DFT results

With r2SCAN, we obtain for orthorhombic nickel germanide a density of states within about 0.2 eV of the Fermi level of 0.297 states/eV per atom.
Calculations on tetragonal LuIn2Ga intermetallic (No. 123) with PBEsol yield a density of states within about 0.2 eV of the Fermi level of 0.400 states/eV per atom, a mean Fermi velocity of 7.436 10⁵ m/s, a shear modulus (Hill average) of 31.60 GPa, a Young's modulus (Hill average) of 82.17 GPa, an elastic constant C11 of 110.6 GPa and an elastic constant C12 of 42.19 GPa.
With r2SCAN, we obtain for NdGeSi (Imma) (-4.5% biaxial strain in the (001) plane) (remark: doubtful) a density of states within about 0.2 eV of the Fermi level of 0.670 states/eV per atom and a spin polarisation near the Fermi level of 41.61 %.
Calculations on tetragonal ordered RuGe0.5Si0.5 (No. 123) (-2% biaxial strain in the (110) plane) with r2SCAN yield a density of states within about 0.2 eV of the Fermi level of 0.142 states/eV per atom, an energy relative to the unstrained cell of 13.88 meV/atom and a mean in-plane stress, positive in tension of -8.714 GPa.
Calculations on L12 AgPt3 with PW91 yield a density of states within about 0.2 eV of the Fermi level of 0.957 states/eV per atom, a shear modulus (Hill average) of 57.27 GPa, a Young's modulus (Hill average) of 156.6 GPa, an elastic constant C11 of 245.3 GPa, an elastic constant C12 of 172.0 GPa and an elastic constant C44 of 77.23 GPa.
With LDA, we obtain for hexagonal ordered W0.25Mo0.75N (No. 187) (-1.5% uniaxial strain along [0001]) a density of states within about 0.2 eV of the Fermi level of 0.355 states/eV per atom, an energy relative to the unstrained cell of 5.109 meV/atom and a uniaxial stress, positive in tension of -11.08 GPa.
With SCAN, we obtain for Fe5Ni3 (Im-3m) a density of states within about 0.2 eV of the Fermi level of 1.177 states/eV per atom, a spin polarisation near the Fermi level of -75.90 % and a largest spin moment on one atom of 3.063 μB.
With PBE, we obtain for Ru (Fm-3m) a density of states within about 0.2 eV of the Fermi level of 1.113 states/eV per atom and a mean Fermi velocity of 6.639 10⁵ m/s.